Calculated properties

| Compound | Symmetry | Theory | Calculated band gap [eV] | experiment |
|---|---|---|---|---|
| wurtzite magnesium telluride | - | DD-r2SCANH with spin-orbit coupling | 3.91 | band gap 3.49 eV (β, wurtzite, direct) |
| FeAlBP3O12 | P-6 | r2SCAN+U | 2.87 | - |
| LiSbO3 | R3c | r2SCAN meta-GGA | 2.79 | - |
| SrAl₃ | R3̄m | r2SCAN meta-GGA | 0.00 | - |